Simulation summary

* reactant complex of the gas-phase ligand exchange Sb(N(CH3)2)3 + Zn(C2H5)2 → Sb(N(CH3)2)2(C2H5) + Zn(N(CH3)2)(C2H5), 2S+1 = 1: ωB97X-D3(BJ) Zn-N internuclear distance for the bond formed in going from reactants to products 2.35 angstrom, Mayer bond order (MBO) of the Zn–N bond created during the reaction 0.15